Q: What does r2SCAN, with a core hole give for NaNbO3 (R3c, no. 161) (element: O)?
A: The mean O 1s BE (with core hole) is 527.64 eV and the largest O 1s core-level shift between any two sites is 0.00 eV.

Task: estimate the r2SCAN, with a core hole result for SiO2 (Im-3m, no. 229) (element: O).
Answer: mean O 1s BE (with core hole) 530.06 eV and largest O 1s core-level shift between any two sites 0.18 eV